## PbGe2Se3 [Cmcm]
hybrid DFT (HSE06) results
remark: doubtful: the cell and its end members may not have kept one structure
alloy formation enthalpy from the P63/mmc parent compounds PbSe and GeSe: 19.93 meV/atom